At the LAK on r2SCAN geometries level, an In atom (bonded to 5 O; 3.28 Å from the defect) at an O vacancy holding two H (charge +2; as one H on metal and a hydroxyl; the missing O was bonded to 2 In and 1 Ga; nearest metals Ga at 1.7 Å, In at 2.0 Å, In at 2.3 Å, In at 3.6 Å and Zn at 4.6 Å) in a-InGaZnO4 at a low density of 4.75 g/cm³ (remark: such values missed their lab check, which had only other elements; a learned potential made the glass) shows a ¹¹⁵In NMR quadrupolar coupling parameter C_Q of -313 MHz.